Q: What does DFT (r2SCAN) give for the tetragonal Ba1 In3 Sr2(101) surface in P4/mmm (7.7 Å thick layer)?
A: The mean nearest-neighbour distance is 3.377 Å, the geometric slab thickness excluding atomic radii is 6.157 Å and the closest atom–atom distance is 3.085 Å.